Simulation summary

r²SCAN+rVV10 predicts that a free-standing (111) film of 8 cation layers cut from polar orthorhombic (Pca21) Hf0.5Zr0.5O2 (polar axis c, Hf and Zr in alternate planes, with 4 × (O replaced by 2 F) on each face per 45 Å² cell) (remark: not checked against measurements) has an effective coordination number in cation layer 7 (counted from the polarization's positive face) of 6.3 and an effective coordination number in cation layer 8 (counted from the polarization's positive face) of 6.5. r²SCAN+rVV10 gives a free-standing (100) film of 8 cation layers cut from tetragonal (P42/nmc) ZrO2 (indexed on a 3.6 × 3.6 × 5.2 Å cell, with 3 × (O replaced by 2 F) on each face per 37 Å² cell) (remark: not checked against measurements; it may have no barrier to the lower form; only metastable) an effective coordination number in cation layer 7 (counted from the face with the higher vacuum level) of 6.9 and an effective coordination number in cation layer 8 (counted from the face with the higher vacuum level) of 5.8.